Calculated properties

Within r2SCAN+rVV10, the SnSSe/HfSe2 heterobilayer (SnSSe on top, ordered S-Sn-Se from the bottom) under interlayer sliding from AbC AbC to AbC BcA stacking (stacking written from the bottom layer up, anion sites capitalized, lattice mismatch fully accommodated by strain) (remark: not checked against measurements) is found to have an interlayer binding energy, AbC AbC stacking of 16.75 meV/Å^2, a barrier to interlayer sliding from the AbC AbC stacking order of 24.41 meV per unit cell, an interlayer sliding barrier per area (AbC AbC start) of 2.013 meV/Å^2, a barrier for layer sliding away from the AbC BcA registry of 8.80 meV per unit cell and an ideal interlayer shear strength for sliding from AbC AbC stacking of 417 MPa.
Within optB86b-vdW, a 5-layer MoS2 stack with stacking sequence AbA CaC BcB CbC BaB from bottom to top (sites labeled bottom to top, uppercase for anions and lowercase for cations) (remark: not checked against measurements; this method probably binds layers somewhat too strongly) is found to have an interlayer binding energy E_b per interface of 25.25 meV/Å^2.
ZrSSe on ZrS2 with the Se plane at the interface (Se-Zr-S upward), sliding from AbC AcB to AbC BaC stacking (stacking written from the bottom layer up, anion sites capitalized, lattice mismatch fully accommodated by strain) was studied in rev-vdW-DF2 (remark: not checked against measurements; sensitive to the choice of valence shells), where its E_b in AbC AcB stacking equals 18.51 meV/Å^2, its ΔE_slide out of the AbC AcB stacking configuration equals 14.05 meV per unit cell, its sliding barrier normalized by interface area, out of AbC AcB stacking equals 1.195 meV/Å^2, its ΔE_slide out of the AbC BaC stacking configuration equals 10.82 meV per unit cell and its peak interlayer shear stress out of AbC AcB stacking equals 269 MPa.
Within rev-vdW-DF2, a bilayer of GaSe-type Ga2SSe (S-Ga-Ga-Se from the bottom) on GaSe-type Ga2SSe (Se-Ga-Ga-S from the bottom) sliding from AbbA BaaB to AbbA CbbC stacking (sites lettered from the bottom, anions in capitals) (remark: not checked against measurements; sensitive to the choice of valence shells) is found to have an interlayer binding energy (in AbbA CbbC stacking) of 15.63 meV/Å², an activation energy for sliding out of the AbbA CbbC stacking of 17.15 meV per unit cell, a sliding barrier per area (out of AbbA CbbC stacking) of 1.453 meV/Å², an energy barrier to sliding out of AbbA BaaB stacking of 13.13 meV per unit cell and a peak interlayer shear stress (out of AbbA CbbC stacking) of 345 MPa.